Simulation summary

compound  symmetry  case  theory  result
dysprosium ruthenium boride Dy2RuB6  Pbam  (010) facet, B termination above DyB, Dy and RuB and, on the other side, B termination above B, B, DyB, Dy and Ru  r2SCAN meta-GGA  mean surface energy 2.85 J/m²; mean tensile surface stress averaged over directions 1.8 N/m
P1 Sb1 Sn1 Zn1(001) surface  Cc  half a layer of SbP termination above ZnSn  r2SCAN+rVV10  mean surface energy 0.81 J/m²; empty surface states below conduction bottom 0.30 eV; mean tensile surface stress averaged over directions 1.0 N/m
MgW2O6  Pmn21  (100) surface, ending in 2 O over 2 W and, on the other side, ending in MgO2 over 2 O  r2SCAN+U  mean surface energy 1.09 J/m²; filled surface states above valence top 0.61 eV; mean tensile surface stress averaged over directions -0.5 N/m
Ta3Mo5 intermetallic  Immm  (001) facet, Mo termination above Mo and, on the other side, TaMo termination above TaMo and TaMo  r2SCAN meta-GGA  mean surface energy 3.05 J/m²; mean tensile surface stress averaged over directions 3.9 N/m
EuCu4Al8  I4/mmm  (101) surface, ending in Al over Cu2Al2 and, on the other side, ending in Al over EuCu2Al2  r2SCAN meta-GGA  mean surface energy 1.27 J/m²; mean tensile surface stress averaged over directions 1.4 N/m
Cu3V2O9(O2)  C2/m  (001) surface, ending in half a plane of O over O, 3 Cu, O, O, 2 O, V and O and, on the other side, ending in half a plane of O over 2 O, V and O  r2SCAN meta-GGA  mean surface energy 0.57 J/m²; mean tensile surface stress averaged over directions -0.4 N/m
neodymium phosphide NdP5  P21/m  (110) facet, P termination above P and P and, on the other side, NdP termination above P  r2SCAN meta-GGA  mean surface energy 0.73 J/m²; filled surface states above valence top 0.21 eV; mean tensile surface stress averaged over directions -0.3 N/m
magnesium ruthenium oxide MgRu2O6  P321  (10-11) facet, Ru termination above RuO3 and, on the other side, RuO3 termination above 3 O  r2SCAN meta-GGA  mean surface energy 1.36 J/m²; mean tensile surface stress averaged over directions -1.7 N/m
As1 Bi1 Se3(0001) surface  R3m  Se termination above As and, on the other side, Se termination above Bi  r2SCAN+rVV10  mean surface energy 0.17 J/m²; cleavage energy 20.6 meV/Å²; mean tensile surface stress averaged over directions 0.2 N/m
AgCuCdSiSe4  I-4  (001) surface, ending in Ag (out of AgCu) over 2 Se and, on the other side, ending in Cu (out of AgCu) over 2 Se  r2SCAN meta-GGA  mean surface energy 0.26 J/m²; mean tensile surface stress averaged over directions 0.2 N/m
ordered Mg0.2Zn0.8S(10-10) surface  P3m1  Mg2Zn3S5 termination above Zn5S5 and, on the other side, Zn5S5 termination above Mg2Zn3S5  r2SCAN meta-GGA  mean surface energy 0.51 J/m²; mean tensile surface stress averaged over directions 0.1 N/m
molybdenum chromium manganese boride Mo3Cr2MnB4  Amm2  (011) facet, Cr termination above B and, on the other side, B termination above Mn  r2SCAN meta-GGA  mean surface energy 2.93 J/m²; mean tensile surface stress averaged over directions 3.1 N/m
Heusler Ru2MnGa(111) surface  -  half a layer of Ru termination above Ga and, on the other side, half a layer of Ru termination above Mn  r2SCAN meta-GGA  mean surface energy 2.79 J/m²; mean tensile surface stress averaged over directions 1.6 N/m
Ho2Zn17 intermetallic  R-3m  (0001) facet, Zn termination above 3 Zn and, on the other side, Ho2Zn6 termination above Zn  r2SCAN meta-GGA  mean surface energy 1.18 J/m²; mean tensile surface stress averaged over directions 1.9 N/m
hexagonal MnNiGe(0001) surface  -  Mn termination above NiGe and, on the other side, NiGe termination above Mn  r2SCAN meta-GGA  mean surface energy 1.26 J/m²; mean tensile surface stress averaged over directions 1.3 N/m
CaScMg6 intermetallic  P-6m2  (10-11) facet, 2 Mg termination above 2 Mg and ScMg and, on the other side, CaMg termination above ScMg  r2SCAN meta-GGA  mean surface energy 0.87 J/m²; mean tensile surface stress averaged over directions 0.8 N/m